amorphous 4:2:3 indium-gallium-zinc oxide, Ga atom (bonded to 5 O; 3.21 Å from the defect) at an O vacancy holding one H (charge -1; as H on metal; the missing O was bonded to 2 In and 1 Ga; nearest metals Ga at 1.7 Å, In at 2.1 Å, Zn at 2.7 Å, In at 3.4 Å and Zn at 3.5 Å) by r2SCAN meta-GGA (remark: such values missed their lab check; a learned potential made the glass; it may ionize in a larger cell; metals trap two of the electrons, and in HSE06 such forms are almost never as stable as charge +1; includes a lasting rearrangement of the glass) => C_Q(⁷¹Ga) 8.0 MHz, ηQ 0.86
second intermediate in the aqueous cleavage of the Si-Si bond of SiH2(OH)-SiH2OH (a cluster model of silicon) by HF, 3 further explicit waters, etchant at 1 mol/L, associative path; at this point: with the bond broken and a new group on the center by ωB97M-V/SMD//B3LYP-D4 => central Si atomic charge (IAO) 1.44 e, partial charge on the leaving silicon from intrinsic atomic orbital analysis 0.23 e, Si–F Wiberg index for the newly created bond 0.60
two-atom system of uncharged Ne and Sb in free space, lowest electronic state found, relative to the separate atoms by scalar-relativistic ωB97M-V (remark: not checked against measurements) => E_int at R = 0.2 Å 9261.8 eV, E_int at R = 0.25 Å 5701.3 eV, E_int at R = 0.3 Å 3763.5 eV, E_int at R = 0.35 Å 2626.3 eV, E_int at R = 0.4 Å 1883.6 eV, E_int at R = 0.45 Å 1363.6 eV
InGaZnO4 (space group No. 10), nearest-neighbor Al_Ga–F_i pair, Ga and Zn ordered in rows, charge +2, spin 3/2, about C1 symmetry, nucleus: F with 1 Al at 1.84 Å and 2 Zn at 2.01 to 2.03 Å, part of the defect, 2.28 Å from the atom with the most spin by HSE06 hybrid DFT => N↑ − N↓ in the atom's Voronoi cell 0.026 electrons, PAW-sphere p spin population of the atom 0.026 electrons
amorphous SiO2 slab bearing 4.1 OH per square nanometer of surface, band of the symmetric C-H stretch of CH3 bonded to N (2 modes per cell) at the reacting site before the step O-H* + O-SiMe2(NMe2)* → (O)2SiMe2* + HNMe2 (earlier: SiMe2(NMe2)2 binds at O-H and loses NMe2 as HNMe2), 1.5 nm² cell by r2SCAN+rVV10 (remark: one small patch, and a learned potential made the glass) => mean bond distance of the stretching bonds 1.098 Å, k∥ (Cartesian, interatomic, along the bond) 28.3 eV/Å²
gas-phase dissociative ionization e⁻ + ScMe2(OH) → ScMe2⁺ + OH + 2 e⁻ by PBE0-D3(BJ)//ωB97X-D3(BJ) (remark: not checked against measurements) => 0 K thermochemical limit for the reaction 11.35 eV
4H-SiC, nearest-neighbor P_C–v_C pair, 4H polytype, charge +1, on the C site with 4 Si at 1.89 Å and the C site with 4 Si at 1.88 to 1.90 Å, atom: P with 4 Si at 2.15 to 2.25 Å, part of the defect by PBEsol ΔSCF on r2SCAN geometries (remark: such values missed their lab check, which had only other elements) => P 2p XPS chemical shift vs. P on the Si site (q = +1) -2.77 eV
clean ruthenium (0001) surface, reaction Hf(NEtMe)4 → Hf(NEtMe)3* + NEtMe* (Hf(NEtMe)4 = tetrakis(ethylmethylamido)hafnium) at a full inhibitor layer of trimethoxy(propyl)silane (bound by Si(nPr)(OMe)3 → SiC6H15O3* + ½ H2; 1.9 per nm²), 1.57 nm² cell by r2SCAN+rVV10 (remark: the inhibitors move aside, over an unknown barrier) => transition-state Bader charge of the reacting Ru atom 0.19 e, transition-state Bader charge of the reacting Hf atom 2.40 e, transition-state Bader charge of the reacting N atom -1.07 e
Si(111):H with a single H on every topmost Si atom, C atom (in C2H5O2; bonded to 3 H and C) of reacted acetic acid (turned into C2H5O2 (with H from the slab, on Si)), coverage 0.87 per nm² by r2SCAN ΔSCF on r2SCAN+rVV10 geometries (remark: other products may be lower) => C 1s core-electron binding energy (CEBE) from the adsorbate-free substrate's vacuum level on a scale anchored to one measured line 290.05 eV
reaction Al(C2H5)2(Cp)* → Al(C2H5)(Cp)* + C2H5* on Al/Ni-terminated NiAl(110) by r2SCAN+rVV10//rev-vdW-DF2 (remark: this method puts whole depositions too far uphill) => surface reaction energy ΔE, each adsorbate in its own cell 0.40 eV
amorphous InZnO_x (In/Zn = 1/1), Zn atom (bonded to 4 O at 1.93 to 2.06 Å), defect-free, quenched sample 2 by HSE06 on r2SCAN geometries (remark: such values missed their lab check; a learned potential made the glass) => C_Q (e²qQ/h) of ⁶⁷Zn 16.0 MHz
the gas-phase reaction GaH2(NH2) → GaH(NH2) + H by a collision-limit estimate on r2SCAN-D4//PBE0-D3(BJ) (remark: not checked against measurements) => log10 of an upper bound on the high-pressure rate constant in s⁻¹ at 200 °C -19.6, log10 of an upper bound on the high-pressure rate constant in s⁻¹ at 300 °C -13.2, log10 of an upper bound on the high-pressure rate constant in s⁻¹ at 400 °C -8.7
Ge(SiH3)F2-SiH3 + CH3C(O)OOH reaction in water (Ge-Si bond oxidation, cluster model of SiGe), 3 further explicit waters, etchant at 1 mol/L, multistep oxidation by ωB97M-V/C-PCM//B3LYP-D4 (remark: this method missed its lab check; the change with temperature is unreliable; ωB97M-V's barriers for Ge and SiGe are far above those from measured etch rates) => log10 of the Eyring rate constant per bond (s⁻¹) at 80 °C and 1 M etchant 0.5
wurtzite GaN (space group P63mc), Ir on Ga's site, net spin 0 μB at charge +2 and 1 μB at charge +1 by r2SCAN meta-GGA (remark: such values missed their lab check) => PL FWHM (0 K, electron capture, initial charge +2) 0.39 eV
amorphous 2:2:1 indium-gallium-zinc oxide, Zn atom (bonded to 3 O; to 4 O without the defect; 3.48 Å from the defect) at interstitial H (charge -1; as a hydroxyl; nearest metals In at 2.5 Å, Zn at 2.5 Å, In at 2.9 Å, Zn at 3.0 Å and In at 3.2 Å) by LAK on r2SCAN geometries (remark: such values missed their lab check; a learned potential made the glass; metals trap two of the electrons, and in HSE06 such forms are almost never as stable as charge +1; includes a lasting rearrangement of the glass) => C_Q (e²qQ/h) of ⁶⁷Zn 24.5 MHz
Mo(110), with half a layer of O in threefold hollows (2×1), C atom (bonded to 3 H and O; C-O 1.40 Å; one of 2 alike) of intact adsorbed Hf(OMe)4, coverage 0.89 per nm² by RPBE ΔSCF on r2SCAN+rVV10 geometries (remark: its lab check passed, but had no case like this; the hole is probably overscreened in this small cell) => binding energy Eb of the carbon 1s level with respect to the Fermi energy after calibration to one experimental line 286.54 eV
the gas-phase reaction Ge(OtBu)4 + H2S → Ge(OtBu)3(SH) + tBuOH by r2SCAN-D4//PBE0-D3(BJ) (remark: not checked against measurements; the barrier from the reactants' complex may be much higher) => one-step barrier height in enthalpy at 298 K with respect to the free reactants 90.8 kJ/mol
wurtzite-structure GaN containing 25 at.% beryllium and 25 at.% hafnium relative to total cations, stress-free, one quasi-random Ga24Be12Hf12N48 cell, single domain by DFT (PBEsol) (remark: the same calculation in r2SCAN+rVV10 missed its lab check) => piezoelectric charge coefficient (d33) 11.3 pm/V, piezoelectric charge coefficient (d31) -4.4 pm/V, piezoelectric charge coefficient (d15) -1.6 pm/V, film piezoelectric modulus d33,f under substrate clamping, along c 7.08 pm/V
bcc W(110) / 7 atomic planes of N-terminated rock-salt TiN(111) / bcc Mo(110) junction, listed from the bottom up, matched at 10:9:10 surface cells, strained by up to 1.1%, close-packed rows parallel by r2SCAN meta-GGA (remark: an idealized interface) => interface spacing between the bottom W and TiN 1.26 Å, shortest W-N distance across the bottom TiN/W interface 2.08 Å, shortest W-Ti distance across the bottom TiN/W interface 2.93 Å
TiSi2 (space group No. 70), unsupported (001) film with a thickness of 1.49 nm, made, with a the shortest axis and c the longest, 7 atomic layers, 300 K, current along [100] by RPBE on rescaled r2SCAN geometries (remark: not checked against measurements) => G_ball/W 9.07 G₀/nm, ballistic conductance normalised to cross-sectional area 0.466 ×10¹⁵ S/m², ratio of ballistic conductance per cross-sectional area to that of the bulk 0.705, σ/σ_bulk (same constant τ) 0.485
cleavage of the Ge–Ge bond in the Ge cluster model Ge(GeH3)2(OH)-GeH3 by aqueous HF2⁻, 3 further explicit waters, etchant at 1 mol/L, direct path with no adduct by ωB97M-V/SMD//B3LYP-D4 (remark: this method missed its lab check; ωB97M-V's barriers for Ge and SiGe are far above those from measured etch rates) => gas-phase electronic term ΔE‡_gas of the Gibbs energy of activation at 25 °C 18.8 kJ/mol, implicit-solvent correction to the activation free energy at 25 °C 72.3 kJ/mol, zero-point correction to the Gibbs free energy barrier at 25 °C -9.4 kJ/mol, thermal enthalpy component of the free energy barrier at 25 °C 0.7 kJ/mol, entropic component of the activation free energy (−TΔS, 25 °C) 53.0 kJ/mol
bulk rhodium (space group Fm-3m), etch reaction Rh(s) + 2 Hacac(g) → Rh(acac)2(g) + H2(g) by r2SCAN+rVV10 => overall ΔE per removed atom 1.92 eV
GaSb, Si_Ga center, charge +1, no free-carrier scattering, 1e20 defects/cm³ by r2SCAN + T-matrix and Boltzmann transport (remark: this method missed its lab check on dopants that give free carriers) => mean inverse phonon lifetime at 0.5 THz from the defect mass difference alone 0.0066 ns⁻¹, mean inverse phonon lifetime at 1 THz from the defect mass difference alone 0.14 ns⁻¹, mean inverse phonon lifetime at 1.5 THz from the defect mass difference alone 1.8 ns⁻¹, mean inverse phonon lifetime at 2 THz from the defect mass difference alone 8.8 ns⁻¹, mean inverse phonon lifetime at 3 THz from the defect mass difference alone 1.3 ns⁻¹
F adsorbed on clean TiN(100), coverage 5.6 nm⁻², 0.71 nm² cell by RPBE//r2SCAN+rVV10 => vacuum level relative to the Fermi level 5.54 eV, work function change relative to the unmodified surface 2.90 eV